First-principles data

* MnTa3Mg4N8 in R-3m, point defect C(N) (next to 3 Mg and 3 Ta), 1 in 16: hybrid DFT (HSE06) density of states within about 0.4 eV of the Fermi energy 0.114 states/eV per atom, degree of spin polarisation around E_F 6.60 %, total spin moment per cell 9.496 μB, maximum local spin moment 4.248 μB
* Tl2K4Rb2SeCl7 in P1, far pair: Hartree-Fock (remark: doubtful: it includes the strain energy of another functional's geometry) defect pairing energy (negative when pairing is favourable) -1.312 eV
* IrRuBaGe2 in I-4m2: DFT (PBEsol) density of states within about 0.4 eV of the Fermi energy 0.399 states/eV per atom
* (1 1 0) Cu3Ag surface in P4/mmm, 5.7 Å film: hybrid DFT (HSE06) (remark: doubtful: it includes the strain energy of another functional's geometry) surface formation energy 1.17 J/m²
* Li2TeCl6 in P-31m, nanosheet, 3 layers: HSE06+D3 electron affinity 4.04 eV
* ramsdellite-type titania, point defect Ge(O) (site 2 of 2), 1 in 16: r²SCAN+rVV10 (remark: doubtful: it includes the strain energy of another functional's geometry) ΔE_sub 7.22 eV
* W3MoSSe7 in Pm, neutral W vacancy (site 2 of 3), 24-atom cell, from the pure elements: MS-B86bl (remark: doubtful: it includes the strain energy of another functional's geometry) formation energy 4.74 eV
* Rb2K2AuBr2Cl in P2/m: rVV10 (remark: doubtful: it includes the strain energy of another functional's geometry) ΔH_mix relative to Rb4AuBr2Cl (P2/m) and K4AuBr2Cl (P2/m) 5.057 meV per atom